Within PBEsol, ZnGeO3 (Cm) is found to have a D_calc of 5.650 g cm⁻³, an average nearest-neighbour interatomic distance of 1.843 angstrom, an a of 12.47 angstrom, a cell parameter along the b axis of 2.985 angstrom, a c of 6.070 angstrom and an interaxial angle β in the conventional cell of 104.5 °.

Within HSE06@PBE, a two-dimensional structure of BiSb3Se2Te4 (Pm) (number of layers: 1) is found to have a computed Eg of 1.3 eV.

Within PBE+D3(BJ), a (0 1 0)-oriented Ba2AlSb surface (Amm2) (film 7.9 angstroms in thickness) (remark: doubtful: it includes the strain energy of another functional's geometry) is found to have a γ_surf of 0.8 J/m2.

When ZnS (R3m) is measured, a = 3.82, c = 46.8 Å (15R, hexagonal axes). 15R-ZnS (R3m) was studied in PBEsol, where its a equals 3.787 angstrom and its c equals 46.47 angstrom.

Within PBEsol, a thin (0001)-oriented layer of Pt2Rh (slab thickness ca. 14 Å, Miller indices {111} referred to the underlying cubic lattice) is found to have a DOS within ~0.2 eV of EF of 2.039 states/eV per atom.

Within revPBE+D3(BJ), a (0 1 0)-oriented Si2GeN4 surface (P21/m) (film 5.9 angstroms in thickness) is found to have a computed Eg of 1.7 eV.

A neutral Fe-on-Ru antisite in Ru2FeSn (Fm-3m) (supercell of 32 atoms) was studied in PBEsol, where its avg. 1NN radial relaxation around the defect (+ outward, − inward) equals -0.039 angstrom and its maximum displacement of a host atom from its unrelaxed position equals 0.055 angstrom.

Experimentally, Ni3Fe (Pm-3m) has an ordered moment of 3.1 μB (single crystal, for Fe, 300 K, atomically ordered, neutron scattering). Within PBEsol, L12 Ni3Fe (Pm-3m) is found to have a DOS within ~0.2 eV of EF of 0.757 states/eV per atom, an average Fermi velocity of 2.875 10⁵ m/s, a spin polarisation near the Fermi level of -58.88 % and a max. atomic spin moment ms of 2.828 μB.

Within rev-vdW-DF2, W2SSe3 (P3m1) is found to have an a of 3.268 angstrom and a c of 12.92 angstrom.

Within RPBE, the neutral O interstitial in Hf2Zr3NbN6 (P2/m) (supercell of 24 atoms) is found to have a DOS within ~0.4 eV of EF of 0.281 states/eV per atom.

Within PBE, In incorporated on the Si sublattice (site 2 of 2) in PtNiSi2 (Pmn21) (doped with 6.25% indium) is found to have a DOS within ~0.4 eV of EF of 0.300 states/eV per atom.

GaAl2 (Immm) was studied in PBE, where its formation energy per atom equals 0.0 eV per atom.

A neutral Si vacancy (site 2 of 4) in SnSi4C3Ge2 (Cm) (30-atom cell, from the pure elements) was studied in SevenNet-l3i5 (machine-learned potential), where its ΔEf equals -0.2 eV.

Within r2SCAN, YSc2AlN4 (Cm) is found to have an a of 10.52 angstrom, a cell parameter along the b axis of 3.163 angstrom and a c of 5.651 angstrom.

Experimentally, Co (fcc, Fm-3m) has a work function of 5 eV. a (1 1 1)-oriented face-centered cubic Co surface (film 12.2 angstroms in thickness) was studied in PBE, where its work function equals 5.0 eV.

In incorporated on the Zr sublattice in BaZrO3 (Cmmm) (16.7% In-doped, under +0.8% (110) epitaxial strain) was studied in PBE (remark: doubtful), where its total magnetization of the cell equals 0.467 μB and its max. atomic spin moment ms equals 0.033 μB.

Within PBEsol, the (0001) surface of rhombohedral Sb (R-3m) (18.4 Å film) is found to have a γ_surf of 0.3 J/m2.

Within rev-vdW-DF2, a two-dimensional structure of Hf3SSe2Te3 (Cm) (number of layers: 1) is found to have a DOS within ~0.2 eV of EF of 0.220 states/eV per atom.

Within PBEsol, Na3Li3Cl4I2 (P2/m) is found to have a formation energy per atom of -1.7 eV per atom.

Within PBE, C substituting for N (next to 4 Hf and 2 Ti) in Hf2ZrTiN4 (Pmmm) (25% C) is found to have a DOS within ~0.4 eV of EF of 0.311 states/eV per atom.

In3GaS6 (R3) was studied in PBE, where its volume per atom equals 22 Å³ per atom.

A two-dimensional structure of SbBr3 (C2/m) (2 layers thick) was studied in HSE06, where its CBM depth below vacuum equals 4.1 eV.

A two-dimensional structure of Sn4Se5S3 (Cm) (number of layers: 1) was studied in PBE+D3(BJ) (remark: doubtful), where its CBM depth below vacuum equals 5.3 eV.

a (0 1 0)-oriented In2AlPAs2 surface (Cm) (film 4.2 angstroms in thickness) was studied in MACE-MPA-0 (machine-learned potential), where its γ_surf equals 0.5 J/m2.